Simulation summary

crystal, system, functional, remark, result
bare RuAl(110), "ordered monolayer of the amine C10H6F17N (R-NH2 → RNH2*, R = 1H,1H,2H,2H-perfluorodecyl), 3.19 molecules per nm², 2 per cell", rev-vdW-DF2, r2SCAN+rVV10's magnetism here may be an artefact, number of gauche bonds in the tails 2 per cell; mean number of bonds to the surface 1 per molecule; mean bond length from the molecule's N to the surface's Ru 2.24 Å
bare Ir(111) substrate, "ordered monolayer of the carboxylic acid C12H22O2 (R-COOH → RCOO* + ½ H2, R = undec-10-enyl), 3.93 molecules per nm², 1 per cell", rev-vdW-DF2, -, number of gauche bonds in the tails 0 per cell; mean number of bonds to the surface 2 per molecule; mean bond length from the molecule's O to the surface's Ir 2.12 Å
bare β-Mo2N(001), "ordered monolayer of the amine C8H19N (R-NH2 → RNH2*, R = octyl), 3.69 molecules per nm², 2 per cell", rev-vdW-DF2, r2SCAN+rVV10's magnetism here may be an artefact, number of gauche bonds in the tails 0 per cell; mean number of bonds to the surface 1 per molecule; mean bond length from the molecule's N to the surface's Mo 2.29 Å
bare rutile GeO2(110), "ordered monolayer of the phosphonic acid C4H11O3P (R-PO(OH)2 → RPO3H* + H*, R = butyl, H* on a surface anion), 4.2 molecules per nm², 3 per cell", rev-vdW-DF2, "sensitive to the slab's thickness; not every molecule is bonded to the surface; protons moved, so the layer isn't quite the equation's product", number of gauche bonds in the tails 0 per cell; mean number of bonds to the surface 1.33 per molecule; mean bond length from the molecule's O to the surface's Ge 1.97 Å
clean AlN(10-10) surface, "ordered monolayer of the thiol C11H24S (R-SH → RS* + H*, R = undecyl, H* on a surface anion), 2.59 molecules per nm², 2 per cell", rev-vdW-DF2, -, number of gauche bonds in the tails 2 per cell; mean number of bonds to the surface 2 per molecule; mean bond length from the molecule's S to the surface's Al 2.48 Å